Calculated properties

DFT-PBE run on orthorhombic Rb2Bi3 (Fmmm) finished: lowest optical phonon frequency at Γ (imaginary shown as negative) = 24.08 1/cm